Computed values

La3BiSe3 (P213) was studied in DFT-r2SCAN, where its mass density equals 7.02 g/cc, its ΔE vs. competing phases equals 33 meV per atom and its cohesive energy (E_coh) equals 5.11 eV per atom.
orthorhombic AuFeO₃ (No. 62) was studied in r²SCAN+U, where its calculated band gap equals 1.0 eV.
The (10-14) surface of YZrN2 (R-3m) was studied in DFT-r2SCAN, where its specific surface energy equals 1.4 J/m^2.
Within DFT-r2SCAN, hexagonal Zr₂LaN₃ (No. 194) is found to have a V/N of 14 A^3/atom.
Within r²SCAN+rVV10, CsGa3Zr3Te3 (Immm) is found to have a V/N of 27 A^3/atom.
Within DFT-PBEsol, the (210) surface of TaCoSi (Pnma) (no spin) is found to have a specific surface energy of 2.9 J/m^2.
A (001)-oriented surface of tetragonal Al₂TlRh₃ (No. 123) was studied in RPBE, where its CO adsorption energy (RPBE) equals -0.83 eV.
Within DFT-r2SCAN, a (010)-oriented surface of CrVO4-type VInO₄ is found to have a specific surface energy of 0.9 J/m^2.
Within DD-r²SCANH with spin-orbit coupling, ScSbO3 (P-31c) is found to have a calculated band gap of 5.0 eV.
cubic Re₂Ta₃C (No. 213) was studied in DFT-r2SCAN, where its formation energy equals -0.4 eV per atom.
Within DFT-r2SCAN, monoclinic Zn₄Cu₂LaCa₃Sr₂Si₆ (No. 12) is found to have an average formation energy E_f for a vacancy set of 1.97 eV.
rhombohedral In₂SrP₂ (No. 166) was studied in HSE06+D3, where its calculated band gap equals 1.2 eV.
A (112)-oriented surface of monoclinic Ni₂Co₅ (No. 12) was studied in DFT-r2SCAN (remark: on (112), with the saddle 0.55 eV below the gas), where its r2SCAN E_act for surface dissociation of H₂S (gas-phase initial state) equals 0.00 eV.
orthorhombic Pt₂SrBaO₆ (No. 59) was studied in DFT-r2SCAN, where its V/N equals 13 A^3/atom.
A (100)-oriented surface of orthorhombic Zr₂HfO₆ (No. 61) was studied in DFT-r2SCAN, where its specific surface energy equals 1.7 J/m^2.
Within DFT-PBEsol, orthorhombic TaHf₂Mg₂LiN₆ (No. 70) is found to have a magnetic moment per atom of 0.0 μ_B/atom.
A (021̄)-oriented surface of triclinic Zr₃Ca₂O₈ (No. 2) was studied in DFT-r2SCAN, where its specific surface energy equals 1.0 J/m^2.
Within DFT-r2SCAN, Ba2CaWO6 (Fm-3m) is found to have a bulk elastic modulus of 125 GPa.
A (110)-oriented surface of orthorhombic GaAsO₄ (No. 62) was studied in r²SCAN+rVV10 (remark: about 1.0 eV more on a face of like energy), where its ionisation potential from a semi-local functional equals 8.15 eV and its CBM depth below vacuum (semi-local functional) equals 4.73 eV.
Within the study of adsorption in HSE06+D4 (starting from r²SCAN's structures), a (001)-oriented surface of monoclinic Pt₄Ge₂As₃Se₃ (No. 4) is found to have a HSE06+D4 adsorption energy of hydrogen of -0.26 eV, a HSE06+D4 adsorption energy of sulfur of -0.01 eV and a hydrogen adsorption energy minus sulfur adsorption energy using HSE06 with the D4 dispersion correction of -0.25 eV.
Within r²SCAN+U+rVV10, CsMoTcO7 (Pma2) is found to have a magnetic moment per atom of 0.0 μ_B/atom.
Within DFT-HSE06, LiB6C (Amm2) is found to have a calculated direct gap Eg^dir of 2.45 eV.
Within DFT-PBEsol, tetragonal SnSrAs (No. 129) is found to have a bulk elastic modulus of 42 GPa.
monoclinic IrBa₃O₆ (No. 14) was studied in DFT-r2SCAN, where its mass density equals 6.91 g/cc and its cohesive energy (E_coh) equals 5.25 eV per atom.